First-principles data

Task: estimate the PBEsol result for the (110) surface of Ni3Fe [P4/mmm] (7.0 Å film).
Answer: DOS within ~0.2 eV of EF 1.319 states/eV per atom, spin polarization near EF -67.94 % and largest atomic spin magnetic moment 3.004 Bohr magnetons

Q: What does HSE06 give for Hf5MoFe4(110) [P4/mmm, tetragonal] (8.8 Å slab)?
A: The DOS within ~0.2 eV of EF is 0.416 states/eV per atom, the spin polarization near EF is -2.24 % and the largest atomic spin magnetic moment is 2.757 Bohr magnetons.

Task: estimate the PBEsol result for a (001)-cut slab of YAl (ca. 11 Å thick, outermost aluminum exchanged for gallium).
Answer: DOS within ~0.2 eV of EF 0.843 states/eV per atom

Q: What does PBEsol give for Zr6C5(110) [C2/m, monoclinic] (14.2 Å slab)?
A: The DOS within ~0.2 eV of EF is 0.389 states/eV per atom.

Q: What does r²SCAN+D3(BJ)-ATM give for Zr2VC [P63/mmc]?
A: The DOS within ~0.2 eV of EF is 0.776 states/eV per atom, the spin polarization near EF is -5.44 % and the largest atomic spin magnetic moment is 1.902 Bohr magnetons.

Task: estimate the HSE12 result for the (10-10) surface of MnNi3Zn2 [P-3m1] (7.0 Å film).
Answer: DOS within ~0.2 eV of EF 0.160 states/eV per atom, spin polarization near EF 45.96 % and largest atomic spin magnetic moment 4.279 Bohr magnetons

Task: estimate the HSE06 result for a (001)-cut slab of Pt2NiCu3 (thickness ≈ 11 Å, indices referred to the ordered cell, Ru substituted for the outermost Cu).
Answer: DOS within ~0.2 eV of EF 0.357 states/eV per atom, spin polarization near EF -30.23 % and largest atomic spin magnetic moment 2.299 Bohr magnetons

Q: What does LDA give for Ti2Pt2Pd(100) [P4/mbm, tetragonal] (7.3 Å slab)?
A: The DOS within ~0.2 eV of EF is 1.335 states/eV per atom.

Task: estimate the WC result for Zr2Ti2CN3(11-20) [R3m, rhombohedral] (4.7 Å slab).
Answer: DOS within ~0.2 eV of EF 0.390 states/eV per atom

Q: What does HSE06 give for YAgSn(10-10) [P6_3mc, hexagonal] (12.1 Å slab)?
A: The DOS within ~0.2 eV of EF is 0.236 states/eV per atom.

Task: estimate the LDA result for Ag2GeSbS4(010) [Pmn2_1, orthorhombic] (12.0 Å slab).
Answer: DOS within ~0.2 eV of EF 0.149 states/eV per atom

Task: estimate the r²SCAN+rVV10 result for a sheet of RuI3 [R-3] (5 layers).
Answer: DOS within ~0.2 eV of EF 1.102 states/eV per atom

Task: estimate the r2SCAN result for La4Zn3Ga [R-3m, rhombohedral].
Answer: DOS within ~0.2 eV of EF 1.051 states/eV per atom

Q: What does PBEsol give for LaPd2Sn2(010) [C2/m, monoclinic] (6.8 Å slab)?
A: The DOS within ~0.2 eV of EF is 0.682 states/eV per atom.

Q: What does HSE06 give for Mo3Cr [P4/mmm] (remark: doubtful)?
A: The DOS within ~0.2 eV of EF is 0.324 states/eV per atom.

Task: estimate the r2SCAN result for a (010)-cut slab of Ni5Si (ca. 11 Å thick, outermost nickel exchanged for copper).
Answer: DOS within ~0.2 eV of EF 0.831 states/eV per atom